Task: estimate the r2SCAN result for orthorhombic NiRh3 in Pmmm.
Answer: mean Ni Bader volume 10.5 Å³ and mean Rh Bader volume 13.9 Å³

Q: What does r2SCAN+rVV10 give for monoclinic At2Cl in C2?
A: The mean At Bader volume is 44.3 Å³ and the mean Cl Bader volume is 30.4 Å³.

Q: What does r2SCAN+rVV10 give for monoclinic NbTe2?
A: The mean Nb Bader volume is 15.6 Å³ and the mean Te Bader volume is 32.2 Å³.

Q: What does r2SCAN+rVV10 give for rhombohedral Cd3Cl8Pb in R-3m?
A: The mean Pb Bader volume is 23.3 Å³, the mean Cd Bader volume is 16.2 Å³ and the mean Cl Bader volume is 29.9 Å³.

Task: estimate the r2SCAN+U result for Cs4NpBr7 in C2/m.
Answer: mean Cs Bader volume 40.6 Å³, mean Np Bader volume 21.9 Å³ and mean Br Bader volume 44.4 Å³

Q: What does r2SCAN+U give for orthorhombic F6FeGeRb2 in Immm?
A: The mean Rb Bader volume is 24.0 Å³, the mean Fe Bader volume is 9.4 Å³, the mean Ge Bader volume is 13.4 Å³ and the mean F Bader volume is 14.7 Å³.

Task: estimate the r2SCAN result for cubic AtK2LaO6 in Fm-3m.
Answer: mean K Bader volume 19.1 Å³, mean La Bader volume 18.2 Å³, mean At Bader volume 11.1 Å³ and mean O Bader volume 16.1 Å³

Task: estimate the r2SCAN result for tetragonal CuPt4Sb3Sr2 in P-4m2.
Answer: mean Sr Bader volume 18.6 Å³, mean Pt Bader volume 25.4 Å³, mean Cu Bader volume 15.1 Å³ and mean Sb Bader volume 22.2 Å³

Task: estimate the r2SCAN result for cubic CoCuInZr in F-43m.
Answer: mean Zr Bader volume 14.3 Å³, mean Co Bader volume 16.1 Å³, mean Cu Bader volume 15.5 Å³ and mean In Bader volume 18.6 Å³

Q: What does r2SCAN+rVV10 give for orthorhombic BiFrRa in Pnma?
A: The mean Fr Bader volume is 50.2 Å³, the mean Ra Bader volume is 39.7 Å³ and the mean Bi Bader volume is 68.6 Å³.

Task: estimate the r2SCAN+rVV10 result for triclinic Ge2S5 in P-1.
Answer: mean Ge Bader volume 13.0 Å³ and mean S Bader volume 29.2 Å³

Q: What does r2SCAN give for M-DyO4Ta?
A: The mean Dy Bader volume is 12.7 Å³, the mean Ta Bader volume is 9.5 Å³ and the mean O Bader volume is 12.8 Å³.

Q: What does r2SCAN give for orthorhombic Al3GaNiY in Cmcm?
A: The mean Y Bader volume is 15.7 Å³, the mean Ni Bader volume is 28.5 Å³, the mean Ga Bader volume is 23.9 Å³ and the mean Al Bader volume is 11.2 Å³.

Task: estimate the r2SCAN result for rhombohedral Cu4MgSi2 in R-3m.
Answer: mean Mg Bader volume 5.6 Å³, mean Cu Bader volume 14.3 Å³ and mean Si Bader volume 17.0 Å³

Q: What does r2SCAN give for monoclinic AcO6Sr2Ta in P2_1/c?
A: The mean Sr Bader volume is 17.0 Å³, the mean Ac Bader volume is 21.3 Å³, the mean Ta Bader volume is 9.1 Å³ and the mean O Bader volume is 15.2 Å³.

Task: estimate the r2SCAN result for orthorhombic IrLa2Pt in Amm2.
Answer: mean La Bader volume 21.4 Å³, mean Ir Bader volume 28.0 Å³ and mean Pt Bader volume 27.5 Å³